Calculated properties

Crystal; Space group; Method; Average Bader charge of Rb [e]; Average Bader charge of Rh [e]; Average Bader charge of Ir [e]; Average Bader charge of Sb [e]
IrRbRhSb2; I-4m2; r2SCAN+rVV10; 0.75; -0.40; -0.74; 0.19